{"compound": "GaAlSbBi", "space_group": "P3m1", "method": "r²SCAN+D3(BJ)", "remark": "doubtful: it includes the strain energy of another functional's geometry", "formation energy from the elements [eV atom⁻¹]": -0.07}